Crystal  Space group  Theory  Remark  Ratio of bulk to shear moduli (K/G)  Longitudinal speed of sound [km s⁻¹]  Shear-wave speed c$_s$ [km s⁻¹]  Mean sound velocity v$_m$ [km s⁻¹]  Debye temp. [K]  Lower limit of lattice thermal conductivity [W/m·K]
Sr$_3$Al$_2$O$_6$  I4/mmm, #139  r2SCAN  -  1.76  6.97  3.96  4.40  559  1.5
CoNi$_{15}$  P4/mmm, #123  r2SCAN  metallic, and in good metals electrons carry most of the heat  1.99  6.26  3.43  3.83  519  1.5
TiRhPd$_2$  P4/mmm, #123  r2SCAN  metallic, and in good metals electrons carry most of the heat  2.18  5.76  3.08  3.44  420  1.1
C$_9$H$_{15}$NO$_7$S  P1, #1  r²SCAN+rVV10  -  1.76  3.91  2.22  2.47  362  1.1
C$_{14}$H$_{11}$KO$_4$  C2/c, #15  r²SCAN+rVV10  -  2.30  3.82  2.00  2.24  311  0.95
MgSe$_2$O$_7$  P-1, #2  r2SCAN  -  1.64  4.00  2.32  2.57  310  0.79
L21 Pd$_2$TiIn  -  r2SCAN  metallic, and in good metals electrons carry most of the heat  5.27  4.57  1.78  2.01  236  0.70
Mg$_6$ZrBi  Amm2, #38  r2SCAN  metallic, and in good metals electrons carry most of the heat  1.92  4.52  2.51  2.79  292  0.66
RhTiRuSe$_4$  Cm, #8  r2SCAN  metallic, and in good metals electrons carry most of the heat  2.24  4.72  2.50  2.79  315  0.77
La$_5$Te$_4$S  I4/mmm, #139  r²SCAN+rVV10  metallic, and in good metals electrons carry most of the heat  2.25  3.95  2.09  2.33  218  0.45
TiPdCuGa  F-43m, #216  r2SCAN  metallic, and in good metals electrons carry most of the heat  5.22  4.92  1.92  2.18  268  0.83
Tl$_3$W$_2$Cl$_9$  P6$_3$/mmc, #194  r²SCAN+U+rVV10  -  4.08  2.24  0.96  1.09  109  0.26
MgSnSe$_2$  R-3m, #166  r2SCAN  -  1.88  4.43  2.47  2.75  283  0.62
Y5SbS5  C2/m  r²SCAN+rVV10  metallic, and in good metals electrons carry most of the heat  1.59  5.47  3.20  3.55  363  0.78
BaSrIr$_2$Si$_2$  P4mm, #99  r²SCAN+rVV10  metallic, and in good metals electrons carry most of the heat  1.30  3.40  2.10  2.31  233  0.48
CrN  P6$_3$/mmc, #194  r2SCAN  -  1.33  9.25  5.67  6.26  901  2.7
YCu$_4$Si$_3$  P4/mmm, #123  r2SCAN  metallic, and in good metals electrons carry most of the heat  1.96  5.97  3.29  3.67  444  1.2
LaIr$_2$GeAs  P4/nmm, #129  r2SCAN  metallic, and in good metals electrons carry most of the heat  2.36  4.63  2.41  2.69  302  0.74
CaAu$_2$In$_3$  Pmc2$_1$, #26  r2SCAN  metallic, and in good metals electrons carry most of the heat  4.38  3.08  1.29  1.46  153  0.39
CsHgBr3  P3121  r²SCAN+rVV10  -  3.58  2.00  0.90  1.02  92  0.19
Ni3PtAl4  R3  r2SCAN  metallic, and in good metals electrons carry most of the heat  2.03  6.13  3.34  3.73  476  1.3
CaMgAg$_4$In$_2$  R-3m, #166  r2SCAN  metallic, and in good metals electrons carry most of the heat  3.86  3.37  1.48  1.67  183  0.47
PtCr$_2$O$_6$  Pnnm, #58  r²SCAN+U  -  1.96  6.34  3.50  3.90  531  1.6
Mg3Ir2Al  Fd-3m  r2SCAN  metallic, and in good metals electrons carry most of the heat  1.75  5.04  2.87  3.19  371  0.92